Calculated properties

compound  symmetry  case  theory  result
BRbS3  P2_1/c  As substitutional on S, site 4e at 0.43 0.68 0.67  r2SCAN with HSE06 band edges  number of singly occupied orbitals in the +1 charge state 0.00; number of singly occupied orbitals in the 0 charge state 1; number of singly occupied orbitals in the -1 charge state 0.00
ilmenite-type GeMgO3  R-3  Mg self-interstitial  r2SCAN with HSE06 band edges  number of singly occupied orbitals in the +2 charge state 0.00; number of singly occupied orbitals in the +1 charge state 1; number of singly occupied orbitals in the 0 charge state 0.00